Simulation summary

MgGeSbAs [I2_12_12_1, no. 24] by LDA (remark: doubtful: it includes the strain energy of another functional's geometry) -> mixing energy relative to MgGeAs2 and MgGeSb2 in the I-42d structure 18.59 meV per atom